First-principles data

1. stannite ZnCu2GeSe4 in No. 121: r²SCAN per cent change in a-axis length for a unit-cell volume change of 1 per cent 0.34, Δc/c (%) per 1% ΔV/V 0.33
2. trigonal SnGa5La3O14 in No. 150: r²SCAN per cent change in a-axis length for a unit-cell volume change of 1 per cent 0.40, Δc/c (%) per 1% ΔV/V 0.21